At the r2SCAN with a full core hole level, an O atom (neighbours Ga at 1.85 Å (which has 4 O), Zn at 1.90 Å (4 O), Zn at 1.91 Å (4 O)) in amorphous multicomponent oxide with In, Ga and Zn cations in a mole ratio of 1:3:6 (pristine, quenched model 6, 1 eV broadening, energies calibrated against the measured ZnO peak) (remark: such values missed their lab check; a learned potential made the glass) shows an oxygen K-edge photoabsorption onset (defined by σ reaching 0.25 Mb) of 532.12 eV, an O K-edge absorption centroid position in the 528–548 eV window of 538.66 eV, an energy position of peak 1 of 2 in the O K-edge X-ray absorption near-edge structure of 536.9 eV and an O K-edge photoabsorption peak location (no. 2 of 2) of 546.8 eV. According to harmonic transition-state theory on RPBE//rev-vdW-DF2, the reaction SiH2F* → SiH2* + F* on Si-terminated HfSi(210) (axes b < c < a) has a log10 k_fwd (s⁻¹) at 200 °C of 9.8, a log10 k_fwd (s⁻¹) at 300 °C of 10.4, a log10 k_fwd (s⁻¹) at 400 °C of 10.8 and a 300 °C reverse rate constant per site at unit coverages, log10(k/s⁻¹) of 5.9. According to r²SCAN, an In atom (bonded to 6 O; 2.84 Å from the defect) at interstitial H (charge +1; as a hydroxyl; nearest metals In at 2.4 Å, In at 2.6 Å, In at 2.7 Å, In at 2.8 Å and In at 3.1 Å) in amorphous multicomponent oxide with In, Ga and Zn cations in a mole ratio of 10:1:1 (remark: such values missed their lab check, which had only other elements; a learned potential made the glass) has a nuclear quadrupole interaction constant C_Q(¹¹⁵In) of 166 MHz and an asymmetry parameter η of the electric field gradient tensor of 0.46. At the LAK on r2SCAN geometries level, an In atom (bonded to 6 O at 2.02 to 2.55 Å) in amorphous multicomponent oxide with In, Ga and Zn cations in a mole ratio of 5:1:3 (quenched structure 5, no defects) (remark: such values missed their lab check, which had only other elements; a learned potential made the glass) shows a nuclear quadrupole interaction constant C_Q(¹¹⁵In) of -198 MHz. At the GGA-PBEsol level, the band of the O-H stretch of weakly hydrogen-bonded OH bonded to Si (one mode per cell) at the reacting site before the step Ge-O-H* + Hf(NMe2)4 → Ge-O-Hf(NMe2)3* + HNMe2 (earlier: GeCl4 binds at O-H and loses Cl as HCl, then H2O replaces the grafted group's Cl with OH, releasing HCl (three times)) on SiO2(101) (α-cristobalite, 4.9 single silanols/nm²) (A_cell = 1.6 nm²) (remark: such values missed their lab check in r2SCAN+rVV10) shows a harmonic vibrational frequency of 3628 cm⁻¹. According to GGA-PBEsol, the band of the C-C stretch of CH3 bonded to C (mixed with the N-C stretch of CH3 bonded to N; the higher in wavenumber of 2 such; 2 modes per cell) at the reacting site before the step N-Hf(NH2)(NEtMe)2* + NH3 → N-Hf(NH2)2(NEtMe)* + HNEtMe (earlier: Hf(NEtMe)4 binds at N-H and loses NEtMe as HNEtMe, then NH3 replaces the grafted group's NEtMe with NH2, releasing HNEtMe) on β-Si3N4(0001) surface terminated with 6.0 NH2 and 6.0 NH per nm² (A_cell = 1.5 nm²) (remark: such values missed their lab check in r2SCAN+rVV10) has a harmonic vibrational frequency (intensity-weighted average) of 1037 cm⁻¹. According to r²SCAN, interstitial O near the interface of amorphous Al2O3 on amorphous InGaZnO4 (3.0 Å into the amorphous InGaZnO4 from interface 2, bonded to 1 In + 1 O + 1 Zn at charge 0, bonded to 1 Al + 2 In + 1 Zn at charge -2, Fermi level at the VBM of amorphous InGaZnO4, against O2 molecules) (remark: one site in one model; not checked against measurements) has a formation energy (q = 0) of 1.02 eV. At the r2SCAN on r2SCAN+rVV10 geometries level, a C atom (in C9H24N3Zr; bonded to 3 H and N; one of 3 alike) of the adsorbed product of the step O-H* + Zr(NEtMe)4 → O-Zr(NEtMe)3* + HNEtMe on hydroxylated hexagonal La2O3(0001) with a surface OH concentration of 10.0 × 10¹⁴ cm⁻² (at a coverage of 0.83/nm²) (remark: one of several forms of this termination; the surface is metastable, as it has a lower form; the product may have lower forms; a little less sure, as it converged slowly) shows a Q_Bader of C (final state, incl. core-hole charge) of -0.75 e and an adsorbate's uptake of Bader electrons in response to core ionisation (overstates the charge transfer) of 0.12.